{"formula": "Co₅Sn₇", "sg": "I4mm, tetragonal", "case": "Fe(Co) defect (9-fold site), sublattice concentration 1/15", "xc": "DFT-HSE06", "energy of substitution [eV]": 1.4}
{"formula": "Ba₄O₆Rh", "sg": "I4/mmm, tetragonal", "case": "La(Ba) defect (6-fold site), sublattice concentration 1/12", "xc": "PET-OMat-S (machine-learned potential)", "energy of substitution [eV]": -2.5}